First-principles data

| formula | space group | system | functional | remark | result |
|---|---|---|---|---|---|
| SrPdCd2 | Cmcm, #63 | r2SCAN structure, axes a < c < b | HSE06 + Boltzmann transport with a constant mean free path | the same calculation in r2SCAN missed its lab check; the mean Hall coefficient's sign depends on the scattering that is assumed; so anisotropic that a polycrystal's value can lie far from the mean | ordinary weak-field Hall coefficient at 295 K (negative if electron-like) (field along a) -1.41 ×10⁻¹⁰ m³/C; ordinary weak-field Hall coefficient at 295 K (negative if electron-like) (field along b) -1.04 ×10⁻¹⁰ m³/C; ordinary weak-field Hall coefficient at 295 K (negative if electron-like) (field along c) 1.58 ×10⁻¹⁰ m³/C; ordinary weak-field Hall coefficient at 295 K (negative if electron-like) (averaged over directions) -0.291 ×10⁻¹⁰ m³/C |
| bare copper(111) versus amorphous HfO2, OH coverage 6.7 nm⁻² | - | initial uptake of HfCl4 after the inhibitor 2,2,6,6-tetramethyl-3,5-heptanedione (enol) (100 Pa; a full layer wherever it stays), precursor at 10 Pa | transition-state theory on rev-vdW-DF2//r2SCAN+rVV10 (no better than guessing on published processes) | this method missed its lab check on sticking probabilities; first steps on ideal surfaces, not a film's selectivity; one patch of a glass that a learned potential made; the limits are for a further step that takes 1 s or no time; this approach missed its lab check on selectivity; uptake on Cu(111) may be too high | lower limit of log10 of the uptake rate on Cu(111) over that on HfO2 (150 °C) -0.7; upper limit of log10 of the uptake rate on Cu(111) over that on HfO2 (150 °C) 11.0 |
| anion-doped polar o-HfO2 with 9.38% of the anion sites occupied by N and 4.69% of the O sites vacant as charge compensation | - | stress-free, Hf32O55N6 cell, single domain, axis 1 the long one and 3 along the polarization as counted from fluorite | PBEsol | not checked against measurements | piezoelectric constant d33 0.4 pm/V; piezoelectric constant d31 -1.2 pm/V; piezoelectric constant d32 -1.8 pm/V; piezoelectric constant d15 0.3 pm/V; piezoelectric constant d24 10.2 pm/V; piezoelectric constant d33,f of a clamped film (along c) -0.53 pm/V |
| monoclinic gallia | - | carbon-on-oxygen substitution, on the 4i site with 3 Ga neighbours at a mean 1.87 Å | HSE06 | - | distance from the C atom to its nearest neighbour, O (charge +4) 1.24 Å; displacement of the C atom from the lattice site (charge +4) 1.61 Å; distance from the C atom to its nearest neighbour, O (charge +2) 1.25 Å; displacement of the C atom from the lattice site (charge +2) 1.05 Å; distance from the C atom to its nearest neighbour, O (charge 0) 1.57 Å; displacement of the C atom from the lattice site (charge 0) 0.61 Å |
| the aqueous cleavage of the Si-O bond of SiF3-OB(OH)2 (a cluster model of borosilicate glass) by H3PO4 | - | 3 further explicit waters, etchant at 1 mol/L, associative path | ωB97M-V/SMD//B3LYP-D4 | this method missed its lab check; the change with temperature is unreliable; rough, as its top isn't a saddle | Gibbs energy barrier at 80 °C (largest rise from the reactants or any minimum reached first) 38.8 kJ/mol; log10 of the Eyring rate per bond in s⁻¹ (80 °C, 1 mol/L of etchant) 7.1; Gibbs energy barrier at 160 °C (largest rise from the reactants or any minimum reached first) 55.9 kJ/mol; log10 of the Eyring rate per bond in s⁻¹ (160 °C, 1 mol/L of etchant) 6.2 |
| tantalum(III) nitride | P-6m2, #187 | silver-on-tantalum substitution, rich limits set by the pure elements or spontaneous vacancies, ignoring other compounds | RPBE on r2SCAN geometries | not checked against measurements | solution energy (Ta-rich, Ag from bulk Ag) 4.90 eV; solution energy (N-rich, Ag from bulk Ag) 3.01 eV |
| SiH3(NMe2) adsorbed on Si0.5Ge0.5(100), with OH on each dimer's Si and H on its Ge, on alternate sides of the row | - | coverage 0.82 per nm², intact | r2SCAN+rVV10 | one random arrangement of the alloy | net Bader charge on the adsorbate 0.06 e; vacuum level shift on adsorption -0.33 eV |
| amorphous InGaZnO4 | - | Zn atom (neighbours O at 1.91, 1.94 and 1.98 Å; H at 1.71 Å; nearest metal Zn at 2.87 Å; 1.71 Å from the defect) at interstitial H (charge -1; as H on metal; nearest metals Zn at 1.7 Å, In at 1.9 Å, Zn at 2.7 Å, In at 2.9 Å and Ga at 3.3 Å) | r2SCAN | not checked against measurements; a learned potential made the glass; usually not the lowest form at this charge; includes a lasting rearrangement of the glass; without the cell's charged background, about 0.2 eV higher per unit of positive charge; with the core hole its sign may differ | initial-state Zn 1s binding-energy shift (relative to its element's mean in the defect-free film) 0.40 eV; initial-state Zn 1s binding-energy shift (relative to the same atom without the defect) 0.05 eV |
| the reaction SiCl2* → SiCl* + Cl* on Ru(0001) | - | - | RPBE//rev-vdW-DF2 | not checked against measurements | reaction energy (each species adsorbed separately) -0.71 eV |
| interstitial oxygen in amorphous gallium zinc oxide (Ga:Zn = 2:1) | - | at a site where it rests at charge 0 as a peroxide ion, with O bonded to Ga at 1.85 Å, Ga at 1.97 Å, and O bonded to Zn at 2.03 Å, Ga at 2.13 Å | DD-PBE0 | a learned potential made the glass; not checked against measurements, and a related check on crystals missed; a single hole may be bound too weakly; one site in one model | transition level below conduction band (0/-1) 0.99 eV; transition level below conduction band (-1/-2) 3.01 eV; transition level above valence band (0/-1) 3.18 eV; transition level above valence band (-1/-2) 1.16 eV |
| polar tetragonal (P4mm) BaTiO3(001) slab between the (001) faces of two short-circuited chromium electrodes | - | 17 cation planes thick, ending in TiO2, bcc Cr strained to fit the film, abrupt single-domain model | PBEsol with a finer k-mesh on r2SCAN+rVV10 geometries | the same calculation in HSE06 missed its lab check; sensitive to spin; carriers spilled into the film in r2SCAN+rVV10, so barriers and fields reflect a pinned band edge, not the interface | electron barrier (interface that the polarization points away from) 0.41 eV; electron barrier (interface that the polarization points toward) -0.11 eV; hole barrier (interface that the polarization points away from) 1.40 eV; hole barrier (interface that the polarization points toward) 1.92 eV |
| isolated neutral Cl–Cr diatomic system | - | lowest electronic state found, head-on collision, by centre-of-mass energy | scalar-relativistic LDA | not checked against measurements | distance of closest approach (at 1000 eV) 0.4694 Å; distance of closest approach (at 3000 eV) 0.3109 Å |